First-principles data

We ran r2SCAN on a neutral Al vacancy (next to 3 As and 1 Sb) in Ga4Al2As3Sb3 (P3m1) (36-atom cell) (remark: doubtful: the moment doesn't fit the electron count, so bands are partly filled on this k-mesh) and found that its total spin moment ms of the cell is 0.556 μB and its highest spin moment of any atom is 0.124 μB.

We ran HSE06 on an O substitutional on Cl (O_Cl) in Fr2AgInCl6 (Fm-3m, cubic) (1/24 substitution) and found that its total spin moment ms of the cell is 1 μB.

When Au substituting for Sn in Ca2SnO4 (Pbam) (1 in 4) is calculated with r2SCAN, the total spin moment ms of the cell is 1 μB and the highest spin moment of any atom is 0.332 μB.

We ran PBEsol on a neutral Li interstitial in CsMnCrF6 (P312) (27-atom cell) and found that its total spin moment ms of the cell is 25 μB and its highest spin moment of any atom is 4.537 μB.

We ran r2SCAN on a N substitutional on O (N_O) in SrRuOsO6 (P312, trigonal) (x_N = 5.56%) (remark: doubtful) and found that its total spin moment ms of the cell is 1 μB and its highest spin moment of any atom is 1.450 μB.

When an As substitutional on S (As_S) in Ga2S2Te (I41md, tetragonal) (1/12 substitution) is calculated with r²SCAN+D3(BJ)-ATM (remark: doubtful), the total spin moment ms of the cell is 0.333 μB and the highest spin moment of any atom is 0.075 μB.

We ran r2SCAN on Cu substituting for Zn in Cd2Zn2S3Se (Fmm2) (10% Cu) and found that its total spin moment ms of the cell is 1 μB and its highest spin moment of any atom is 0.404 μB.

When a C substitutional on N (C_N) (site 5 of 7) in Hf5ZrVN7 (R3m, rhombohedral) (x_C = 4.76%) is calculated with LDA (remark: doubtful), the total spin moment ms of the cell is 0.003 μB.